Calculated properties

Crystal	Space group	Functional	Remark	Result
L12 CrNi3	Pm-3m	WC	doubtful: it includes the strain energy of another functional's geometry	formation energy -0.02 eV/atom
MgNa2C2O6	No. 166	DFT (PBEsol)	-	hole mass (harmonic mean over directions) 1.709 m_e